Relaxed structures from a DFT study of Hf(NMe2)4 adsorbed on InP(100)-(2×2), ending in P dimers with one H each

They can include metastable forms and reference structures, such as a clean host or a free molecule. Learned potentials proposed many of the starting structures, and made any amorphous part.

A slab (C8H32HfIn32N4P40), relaxed in r2SCAN+rVV10 with the first 36 atoms held:
117
Lattice="11.7716 0 0 0 11.7716 0 0 0 38" pbc="T T F"
H 9.888 3.954 5
H 4.827 4.875 5
H 4.002 9.84 5
H 10.713 10.761 5
P 0.841 0.858 5.992
P 7.988 2.084 5.992
P 6.727 6.744 5.992
P 2.102 7.97 5.992
P 9.548 3.659 6.342
P 5.167 5.169 6.342
P 3.662 9.545 6.342
P 11.052 11.055 6.342
In 8.865 0.208 7.516
In 11.735 2.735 7.516
In 6.096 2.969 7.502
In 8.619 5.86 7.502
In 2.979 6.093 7.516
In 5.849 8.621 7.516
In 0.21 8.854 7.502
In 2.733 11.746 7.502
P 4.414 1.472 8.81
P 10.3 7.357 8.81
P 1.472 4.414 8.851
P 7.357 10.3 8.851
P 7.357 4.414 9.139
P 1.472 10.3 9.139
P 10.3 1.472 9.177
P 4.414 7.357 9.177
In 0 0 10.48
In 5.886 0 10.48
In 2.943 2.943 10.48
In 8.829 2.943 10.48
In 0 5.886 10.48
In 5.886 5.886 10.48
In 2.943 8.829 10.48
In 8.829 8.829 10.48
P 4.473 4.339 11.948
P 10.243 4.485 11.947
P 10.348 10.236 11.945
P 4.36 10.373 11.947
P 1.542 1.418 11.953
P 7.287 1.526 11.962
P 7.428 7.303 11.953
P 1.403 7.41 11.956
In 0.004 2.958 13.243
In 2.937 5.862 13.244
In 5.9 8.853 13.242
In 8.818 11.753 13.259
In 2.971 0.015 13.588
In 5.861 2.934 13.604
In 8.847 5.89 13.59
In 11.742 8.826 13.579
P 10.303 1.472 14.625
P 4.428 7.351 14.603
P 1.474 4.405 14.653
P 7.355 10.298 14.674
P 7.359 4.413 15.149
P 1.466 10.309 15.111
P 4.415 1.469 15.198
P 10.291 7.364 15.164
In 11.71 0.25 16.349
In 0.211 5.8 16.346
In 5.819 6.143 16.348
In 3.036 8.618 16.301
In 8.903 2.689 16.358
In 2.684 3.008 16.385
In 8.578 8.889 16.39
In 6.14 11.701 16.399
P 11.057 3.655 17.543
P 3.656 5.183 17.521
P 5.165 9.531 17.541
P 9.561 11.052 17.539
P 2.098 6.755 17.792
P 8.004 0.847 17.904
P 0.838 2.086 17.905
P 6.725 7.969 17.907
H 0.922 9.451 18.399
H 11.123 7.897 18.486
H 2.319 10.545 18.458
H 10.067 6.475 18.583
H 10.741 4.004 18.877
H 3.949 4.923 18.878
H 4.777 9.812 18.872
H 9.911 10.739 18.875
C 1.523 10.072 19.073
C 10.544 7.278 19.183
H 0.881 10.903 19.416
H 9.714 7.9 19.561
N 11.369 6.76 20.24
N 2.055 9.308 20.167
H 5.075 5.749 20.588
H 3.633 10.662 20.587
H 3.327 3.893 20.724
H 10.097 5.126 20.702
Hf 1.534 7.362 20.668
N 3.002 5.974 20.999
H 4.551 7.39 20.972
H 1.676 4.354 21.147
C 2.777 10.172 21.08
C 10.572 5.998 21.181
C 4.384 6.336 21.216
C 2.729 4.594 21.329
H 2.136 10.976 21.473
H 9.761 6.604 21.612
H 3.159 9.604 21.93
H 11.19 5.635 22.004
H 11.497 9.072 22.122
H 4.692 6.178 22.262
H 2.95 4.37 22.384
N 1.235 7.707 22.659
C 0.218 8.676 23.016
H 2.648 6.454 23.556
H 0.642 9.53 23.566
H 11.21 8.233 23.654
C 1.884 7.179 23.834
H 2.368 7.974 24.426
H 1.168 6.68 24.506

A slab (C8H32HfIn32N4P40), relaxed in r2SCAN+rVV10 with the first 36 atoms held:
117
Lattice="11.7716 0 0 0 11.7716 0 0 0 38" pbc="T T F"
H 9.888 3.954 5
H 4.827 4.875 5
H 4.002 9.84 5
H 10.713 10.761 5
P 0.841 0.858 5.992
P 7.988 2.084 5.992
P 6.727 6.744 5.992
P 2.102 7.97 5.992
P 9.548 3.659 6.342
P 5.167 5.169 6.342
P 3.662 9.545 6.342
P 11.052 11.055 6.342
In 8.865 0.208 7.516
In 11.735 2.735 7.516
In 6.096 2.969 7.502
In 8.619 5.86 7.502
In 2.979 6.093 7.516
In 5.849 8.621 7.516
In 0.21 8.854 7.502
In 2.733 11.746 7.502
P 4.414 1.472 8.81
P 10.3 7.357 8.81
P 1.472 4.414 8.851
P 7.357 10.3 8.851
P 7.357 4.414 9.139
P 1.472 10.3 9.139
P 10.3 1.472 9.177
P 4.414 7.357 9.177
In 0 0 10.48
In 5.886 0 10.48
In 2.943 2.943 10.48
In 8.829 2.943 10.48
In 0 5.886 10.48
In 5.886 5.886 10.48
In 2.943 8.829 10.48
In 8.829 8.829 10.48
P 7.284 1.534 11.946
P 10.261 4.475 11.945
P 10.37 10.205 11.949
P 4.351 10.375 11.934
P 1.533 1.437 11.963
P 4.439 4.361 11.964
P 7.45 7.292 11.952
P 1.414 7.395 11.958
In 5.894 8.84 13.198
In 8.829 11.75 13.205
In 0.054 3.014 13.293
In 2.868 5.82 13.318
In 2.963 0.017 13.573
In 5.857 2.949 13.575
In 8.899 5.896 13.592
In 11.748 8.767 13.6
P 10.337 1.441 14.566
P 4.46 7.316 14.572
P 7.293 10.362 14.605
P 1.306 4.557 14.817
P 7.395 4.409 15.105
P 1.484 10.272 15.105
P 4.389 1.501 15.158
P 10.302 7.346 15.232
In 3.125 8.633 16.249
In 11.706 0.205 16.306
In 8.938 2.674 16.265
In 2.651 3.041 16.32
In 5.888 6.145 16.311
In 8.547 8.941 16.251
In 6.121 11.763 16.361
In 0.083 5.887 16.842
P 3.785 5.131 17.509
P 5.211 9.572 17.508
P 9.503 11.098 17.475
P 11.067 3.482 17.603
P 7.982 0.911 17.846
P 2.318 6.76 17.78
P 6.766 8.009 17.847
P 0.906 1.971 17.866
H 11.613 8.651 17.996
H 9.907 8.363 18.378
C 10.93 8.22 18.739
H 1.589 9.84 18.662
H 9.208 6.063 18.831
H 4.816 9.822 18.843
H 9.825 10.768 18.813
H 10.592 3.533 18.932
H 4.136 4.88 18.858
N 11.201 6.801 18.971
C 10.001 6.211 19.58
H 2.866 10.639 19.58
H 10.995 8.825 19.662
C 1.906 10.11 19.674
H 0.848 4.395 20.007
H 10.23 5.245 20.031
H 2.441 3.659 20.082
H 1.181 10.844 20.063
H 9.598 6.854 20.369
Hf 1.17 7.102 20.352
N 2.018 8.946 20.518
C 1.73 4.272 20.654
N 2.279 5.556 21.026
H 4.223 4.845 21.43
H 1.41 3.681 21.526
H 3.673 9.591 21.672
C 2.628 9.275 21.793
H 11.453 9.394 21.839
C 3.425 5.445 21.893
N 11.697 7.312 21.983
H 3.84 6.431 22.111
H 9.965 8.517 22.247
H 2.09 10.089 22.303
C 11.058 8.542 22.397
H 11.743 5.28 22.519
H 2.612 8.411 22.465
H 10.16 6.049 22.726
H 3.169 4.961 22.848
C 11.248 6.21 22.806
H 11.224 8.739 23.468
H 11.465 6.388 23.87

A slab (C8H32HfIn32N4P40), relaxed in r2SCAN+rVV10 with the first 36 atoms held:
117
Lattice="11.7716 0 0 0 11.7716 0 0 0 38" pbc="T T F"
H 9.888 3.954 5
H 4.827 4.875 5
H 4.002 9.84 5
H 10.713 10.761 5
P 0.841 0.858 5.992
P 7.988 2.084 5.992
P 6.727 6.744 5.992
P 2.102 7.97 5.992
P 9.548 3.659 6.342
P 5.167 5.169 6.342
P 3.662 9.545 6.342
P 11.052 11.055 6.342
In 8.865 0.208 7.516
In 11.735 2.735 7.516
In 6.096 2.969 7.502
In 8.619 5.86 7.502
In 2.979 6.093 7.516
In 5.849 8.621 7.516
In 0.21 8.854 7.502
In 2.733 11.746 7.502
P 4.414 1.472 8.81
P 10.3 7.357 8.81
P 1.472 4.414 8.851
P 7.357 10.3 8.851
P 7.357 4.414 9.139
P 1.472 10.3 9.139
P 10.3 1.472 9.177
P 4.414 7.357 9.177
In 0 0 10.48
In 5.886 0 10.48
In 2.943 2.943 10.48
In 8.829 2.943 10.48
In 0 5.886 10.48
In 5.886 5.886 10.48
In 2.943 8.829 10.48
In 8.829 8.829 10.48
P 4.47 4.344 11.946
P 10.245 4.486 11.946
P 10.354 10.23 11.947
P 4.359 10.371 11.945
P 1.542 1.416 11.958
P 7.287 1.527 11.957
P 7.429 7.302 11.958
P 1.398 7.413 11.957
In 0.007 2.964 13.245
In 2.934 5.865 13.242
In 5.893 8.85 13.244
In 8.822 11.754 13.246
In 2.968 0.003 13.592
In 5.865 2.943 13.592
In 8.858 5.894 13.594
In 11.737 8.817 13.594
P 10.297 1.478 14.616
P 4.409 7.36 14.609
P 1.47 4.417 14.658
P 7.361 10.298 14.658
P 7.363 4.419 15.14
P 1.466 10.295 15.132
P 4.418 1.473 15.173
P 10.299 7.354 15.191
In 11.701 0.248 16.333
In 5.818 6.147 16.334
In 2.999 8.569 16.337
In 8.906 2.697 16.352
In 2.694 3.006 16.363
In 0.251 5.81 16.389
In 8.571 8.894 16.385
In 6.139 11.711 16.364
P 3.684 5.157 17.516
P 5.135 9.565 17.51
P 9.551 11.058 17.528
P 11.063 3.65 17.553
P 7.992 0.85 17.886
P 0.847 2.078 17.88
P 2.126 6.717 17.893
P 6.688 8.004 17.888
H 7.013 5.024 18.626
H 10.995 7.117 18.607
H 9.343 6.454 18.679
H 4.034 4.834 18.849
H 4.789 9.884 18.846
H 10.745 3.968 18.904
H 9.898 10.749 18.866
H 8.383 4.009 19.122
H 9.64 8.148 19.099
C 10.05 7.125 19.183
H 6.736 3.442 19.397
C 7.377 4.34 19.414
H 10.329 1.784 20.18
H 5.633 6.104 20.455
N 10.265 6.739 20.549
H 0.54 3.222 20.655
N 7.399 4.974 20.71
H 0.447 7.541 20.685
H 8.795 2.161 20.98
C 9.88 2.183 21.104
C 6.081 5.374 21.146
H 5.398 4.513 21.208
C 11.242 7.599 21.188
H 10.926 8.654 21.17
N 10.342 3.524 21.389
Hf 9.25 5.236 21.511
C 0.012 3.581 21.551
H 0.342 4.609 21.738
H 10.142 1.487 21.915
H 6.128 5.831 22.137
H 11.382 7.313 22.234
H 0.344 2.963 22.398
H 8.145 7.492 22.72
N 9.152 5.792 23.45
C 8.498 7.068 23.669
H 9.18 7.806 24.117
H 7.625 6.975 24.331
H 10.159 4.263 24.456
C 9.668 5.214 24.668
H 10.401 5.877 25.153
H 8.868 5.028 25.4

A slab (C8H32HfIn32N4P40), relaxed in r2SCAN+rVV10 with the first 36 atoms held:
117
Lattice="11.7716 0 0 0 11.7716 0 0 0 38" pbc="T T F"
H 9.888 3.954 5
H 4.827 4.875 5
H 4.002 9.84 5
H 10.713 10.761 5
P 0.841 0.858 5.992
P 7.988 2.084 5.992
P 6.727 6.744 5.992
P 2.102 7.97 5.992
P 9.548 3.659 6.342
P 5.167 5.169 6.342
P 3.662 9.545 6.342
P 11.052 11.055 6.342
In 8.865 0.208 7.516
In 11.735 2.735 7.516
In 6.096 2.969 7.502
In 8.619 5.86 7.502
In 2.979 6.093 7.516
In 5.849 8.621 7.516
In 0.21 8.854 7.502
In 2.733 11.746 7.502
P 4.414 1.472 8.81
P 10.3 7.357 8.81
P 1.472 4.414 8.851
P 7.357 10.3 8.851
P 7.357 4.414 9.139
P 1.472 10.3 9.139
P 10.3 1.472 9.177
P 4.414 7.357 9.177
In 0 0 10.48
In 5.886 0 10.48
In 2.943 2.943 10.48
In 8.829 2.943 10.48
In 0 5.886 10.48
In 5.886 5.886 10.48
In 2.943 8.829 10.48
In 8.829 8.829 10.48
P 1.55 1.416 11.947
P 4.46 4.358 11.944
P 10.226 4.502 11.944
P 10.354 10.222 11.936
P 7.281 1.536 11.958
P 7.418 7.311 11.959
P 1.411 7.406 11.966
P 4.378 10.347 11.958
In 0.009 2.978 13.206
In 8.811 11.74 13.222
In 2.974 5.903 13.284
In 5.86 8.796 13.3
In 2.991 0.011 13.571
In 5.871 2.981 13.587
In 8.811 5.887 13.602
In 11.729 8.807 13.581
P 10.346 1.433 14.557
P 1.444 4.445 14.628
P 4.534 7.227 14.738
P 7.332 10.315 14.652
P 1.492 10.278 15.078
P 4.417 1.518 15.154
P 7.358 4.413 15.176
P 10.25 7.364 15.188
In 6.16 0.018 16.343
In 11.764 0.238 16.279
In 8.95 2.662 16.258
In 2.687 3.055 16.327
In 3.017 8.555 16.266
In 0.208 5.82 16.358
In 8.572 8.956 16.375
In 5.879 6.035 16.719
P 11.098 3.596 17.499
P 5.044 9.721 17.484
P 9.626 11.069 17.48
P 3.527 5.211 17.588
H 8.729 5.12 17.716
P 0.894 2.052 17.843
P 8.07 0.849 17.859
P 2.014 6.815 17.858
P 6.609 8.219 17.89
H 6.659 3.268 18.024
C 8.306 5.437 18.68
H 10.742 3.869 18.84
N 6.856 5.259 18.756
H 8.576 6.501 18.782
H 4.684 10.092 18.802
H 9.994 10.764 18.811
H 3.675 4.812 18.934
C 6.534 3.847 18.952
H 5.492 3.729 19.261
H 8.819 4.882 19.477
H 9.04 8.638 19.643
H 7.171 3.386 19.714
Hf 6.475 6.665 20.433
H 3.218 8.587 20.42
H 8.43 10.057 20.496
C 8.708 8.998 20.618
H 2.555 6.218 20.708
H 4.884 9.053 20.808
N 4.515 6.979 20.862
H 3.784 5.021 21.129
N 7.61 8.209 21.11
C 4.081 8.353 21.058
C 3.479 6.058 21.279
H 9.57 8.963 21.303
H 5.474 4.006 21.679
N 7.132 5.307 21.82
H 6.981 3.219 22.148
H 3.788 8.538 22.102
H 8.941 6.284 22.25
C 6.391 4.141 22.256
H 3.241 6.18 22.346
H 9.013 4.516 22.379
C 7.218 8.619 22.447
H 6.894 9.67 22.472
C 8.38 5.4 22.553
H 6.387 8.008 22.818
H 8.045 8.508 23.164
H 6.103 4.22 23.316
H 8.208 5.458 23.639
